Within PBEsol on HSE06 geometries, Sn on Si's site next to interstitial Fe in diamond cubic Si (Fd-3m) (charge +1, spin 3/2, about C2v symmetry, nucleus: Si with 4 Si at 2.35 to 2.39 Å and 1 Fe at 2.79 Å, 2.79 Å from the atom with the most spin) (remark: the isotropic part lacks core polarization) is found to have a ²⁹Si isotropic hyperfine coupling constant of -4.20 MHz and a ²⁹Si anisotropic hyperfine parameter b (with A∥ = a + 2b) of 0.81 MHz.
Within r²SCAN on HSE06 geometries, a native silicon interstitial in 4H-silicon carbide (P63mc) (4H polytype, charge -1, spin 1/2, about C1 symmetry, nucleus: Si with 4 C at 1.79 to 1.89 Å, 2.82 Å from the atom with the most spin) (remark: this charge is never the stable one; the isotropic part lacks core polarization) is found to have a ²⁹Si isotropic hyperfine coupling constant of -19.1 MHz and a ²⁹Si anisotropic hyperfine parameter b (with A∥ = a + 2b) of -2.02 MHz.
Within DD-PBE0 on HSE06 geometries, a pair made of an aluminum substitutional on silicon and an interstitial fluorine atom in alpha-quartz silica (P3221) (charge +1, spin 1/2, about C1 symmetry, nucleus: Si with 4 O at 1.59 to 1.66 Å, 1.66 Å from the atom with the most spin) (remark: a lower, rearranged state exists; HSE06, which gave the structure, may spread the hole too far; the isotropic part lacks core polarization) is found to have a ²⁹Si isotropic hyperfine coupling constant of 27.3 MHz and a ²⁹Si anisotropic hyperfine parameter b (with A∥ = a + 2b) of 0.65 MHz.
An interstitial carbon atom in beta-silicon nitride (charge -1, spin 1/2, about Cs symmetry, nucleus: Si with 4 N at 1.73 to 1.74 Å, 4.8 Å from the atom with the most spin, mean of 2 alike) was studied in r²SCAN on HSE06 geometries (remark: the isotropic part lacks core polarization), where its ²⁹Si isotropic hyperfine coupling constant equals -3.17 MHz and its ²⁹Si anisotropic hyperfine parameter b (with A∥ = a + 2b) equals -0.28 MHz.
A titanium substitutional on silicon in disilicon dinitride oxide (Cmc21) (charge -1, spin 1/2, about C1 symmetry, nucleus: Si with 1 O at 1.64 Å and 3 N at 1.67 to 1.74 Å, 3.09 Å from the atom with the most spin) was studied in DD-PBE0 on HSE06 geometries (remark: the isotropic part lacks core polarization), where its ²⁹Si isotropic hyperfine coupling constant equals -31.4 MHz and its ²⁹Si anisotropic hyperfine parameter b (with A∥ = a + 2b) equals -1.65 MHz.